DFT results

At the r2SCAN level, W₆Si₃C₂N in P2 (+0.5% biaxial strain in the (001) plane) shows a density of states within about 0.4 eV of the Fermi energy of 0.439 states/eV per atom. According to vdW-DF-C09, C15 TiCr₂ has a calculated energy band gap of 0.0 eV. According to r2SCAN, ZrFe₂Sn in Fm3̄m (remark: doubtful: a missing or small moment may come from starting with too little spin, or none) has a ρ of 8.964 g/cm3, a mean nearest-neighbour (NN) spacing of 2.685 Å, a unit-cell edge length a of 6.200 Å and an average of the 8 shortest interatomic distances from the Fe site of 2.685 Å. According to DD-RSH-CAM, PICl₆ in P4̄2₁m has a calculated energy band gap of 5.0 eV.